Simulation summary

Crystal & Space group & Method & Result \\
\hline
Cs2TiI5Br & I4mm & r2SCAN+rVV10 & shortest Ti–Br distance 2.49 angstrom; shortest Ti–I distance 2.77 angstrom; shortest Cs–I distance 3.99 angstrom \\
Cs3KPo2 & P-4m2 & r2SCAN+rVV10 & calculated minimum direct band gap with spin-orbit coupling 1.24 eV \\
Mg30MnSnO32 & P4/mmm & r2SCAN+U & shortest Mg–O distance 1.95 angstrom; shortest Mn–O distance 2.00 angstrom; shortest Sn–O distance 2.26 angstrom \\
Sc3Cu4Ge2Si2 & Immm & DFT (r2SCAN) & bare intraband plasma frequency ħω_p 3.15 eV; lowest bare plasma energy over all polarisations 2.35 eV; lowest plasmon energy 16.65 eV; absorptance averaged over the solar spectrum in the opaque limit 50 %; light transmittance τ_v of a 10 nm layer 21 %; hyperbolic bandwidth 0.00 eV \\
TiNiPdAu & I-4m2 & DFT (r2SCAN) & V/N 14.4 A^3/atom \\
C11H10F2O2 & P-1 & r2SCAN+rVV10 & m_e* (24° from a*) 3.6 m_e; electron effective mass at 10° from [110] 6.2 m_e \\
TiAuGa2 & P4/mmm & DFT (r2SCAN) & CIE 1976 lightness 76; a* coordinate in CIELAB color space -1; CIE 1976 b* coordinate 2; metric chroma C*_ab 2 \\
TlNiCrS3 & P21/m & DFT (r2SCAN) & magnetization M 0.20 μB/atom \\
Sr4SbSe2Cl & I4/mmm & hybrid DFT (HSE06) & calculated energy gap 1.70 eV \\
GdMo5O8 & P2_1/c & r2SCAN+U & m_e* 8.90 m_e \\
Tc3Ru & P6_3/mmc & DFT (r2SCAN) & partial DOS of Tc 4d states at E_F per eV and Tc atom 0.79; partial DOS of Ru 4d states at E_F per eV and Ru atom 0.81 \\
PbAu2S4 & I4_1/a & DFT (r2SCAN) & Pb 6s electron count per atom (filled states) 2.0; VBM-referenced center of mass of the occupied Pb 6s partial DOS -6.77 eV; Pb 6p electron count per atom (filled states) 1.5; Au 5d electron count per atom (filled states) 9.1; VBM-referenced center of mass of the occupied Au 5d partial DOS -4.75 eV; S 3p electron count per atom (filled states) 4.6 \\